Computed values

1. Hf₄ZrFeAs₉ (P4/n, no. 85): GGA-PBE volume 18.6 Å³/atom
2. RhSn (P213), -1% uniaxial strain along [110]: PET-MAD-S 1.6 (machine-learned potential) total energy per atom referenced to zero strain 0.768 meV/atom, uniaxial stress σ (positive in tension) -1.483 GPa
3. B2 FeCo (Pm-3m): LAK total magnetic moment per atom 2.44 μB per atom [measured: saturation moment per atom 2.5 μB (ordered CsCl type, 298 K, atomically ordered, approximate value)]
4. SnGeSi₂O₈ (Pm, no. 6): GGA-PBEsol hole eff. mass (directional harmonic avg.) 1.395 m₀, shear modulus (VRH average) 142.2 GPa, E_Hill 357.7 GPa
5. GaAl2P3 (I-4m2): PBE0@PBE theoretical band gap Eg 2.87 eV
6. Al₄PAs₃ (Pmm2, no. 25): GFN1-xTB (tight binding) energy relative to the ordered I4̄2m structure 2.164 meV/atom
7. CdGePAs (R3m, no. 160): r²SCAN N(E) within ~0.2 eV of EF 0.317 states/eV per atom
8. CoV₂S₂Se₂ (Cm, no. 8): PET-OMat-S (machine-learned potential) shear modulus (VRH average) 61.13 GPa, E_Hill 147.5 GPa
9. Pd₃NiGe₂Si₂ (Pm, no. 6), -0.75% uniaxial strain along [100]: GGA-PBE N(E) within ~0.2 eV of EF 0.321 states/eV per atom, total energy per atom referenced to zero strain 0.467 meV/atom, uniaxial stress σ (positive in tension) -1.197 GPa
10. ScZnInO₄ (R3m, no. 160): GGA-PBE (remark: doubtful) hole eff. mass (directional harmonic avg.) 2.029 m₀
11. Au₃In₂Sn (C2/m, no. 12): GGA-PBEsol unit-cell parameter a 8.252 Å, b-axis length 5.331 Å, c lattice constant 6.141 Å, density 12.49 g/cm³, average distance from each atom to its closest neighbor 2.742 Å, lattice angle β of the conventional cell 112.3 °
12. ScAlN₂ (P3m1, no. 156): GGA-PBE volume 12.6 Å³/atom
13. NaLiNb₂O₆ (R3, no. 146): r²SCAN volume 11.4 Å³/atom
14. IrCo₃Si₄ (R3, no. 146): GFN1-xTB (tight binding) volume 12.4 Å³/atom
15. ThPt₂Si₂ (I4/mmm, no. 139), -1.2% biaxial strain in the (100) plane: PET-MAD-S 1.6 (machine-learned potential) total energy per atom referenced to zero strain 4.371 meV/atom, mean in-plane stress σ∥ (positive = tensile) -3.316 GPa
16. Ni₆Si₂Ge (P6̄, no. 174), on the lattice of Pd6Si2Ge: GGA-PBEsol theoretical band gap Eg 0.00 eV